Calculated properties

[r²SCAN ΔSCF on r²SCAN+rVV10 geometries] clean (010) face of orthorhombic NiSi (Pnma, shortest axis b), surface Ni atom (bonded to 4 Si, and to Zr of the adsorbate; level with the adsorbate-free surface's top heavy atom) beside intact adsorbed ZrCp(NMe2)3, adsorbed at an areal density of 0.44/nm² (remark: its lab check passed, but had no case like this; the thin slab distorts; the surface is metastable, as it has a lower form; partly dissociated, with a bond stretched by over 18%): XPS chemical shift of Ni 2p3/2 from the substrate component = -0.76 eV, Ni 2p3/2 CLS in the initial-state approximation, relative to the substrate peak = -0.85 eV, final-state term of ΔE_B(Ni 2p3/2) relative to the substrate peak = 0.09 eV